{"formula": "PtSeS", "sg": "C2/m, monoclinic", "xc": "r2SCAN+rVV10", "conduction-band effective mass along b [m0]": 0.39, "electron effective mass at 6° from [101̄] [m0]": 0.49, "electron effective mass at 27° from [101] [m0]": 0.52}